According to RPBE ΔSCF on r²SCAN+rVV10 geometries, an I atom (bonded to C, and to 3 Cu of the surface) of intact adsorbed CF3I on bare Cu(111) slab (areal coverage of 1.14 per square nanometer) (remark: not checked against measurements) has a ΔBE(I 3d5/2) vs. I bonded to C in CF3I(g) (adsorbate-free surface work function Φ added) of -2.73 eV.